DFT results

- triclinic Al12NiCo in P-1, no. 2: MACE-MPA-0 (machine-learned potential) ΔEf -0.2 eV/atom